First-principles data

compound & symmetry & method & site magnetic moment (max.) [μ_B] & saturation magnetic polarisation Js [T] & Fermi-level spin polarization magnitude [%] & energy by which FM order is favored over the best competing order [meV per magnetic atom] \\
\hline
cubic Ni12Bi8O37 & P23 & r2SCAN & 0.11 & 0.04 & 59 & 24 \\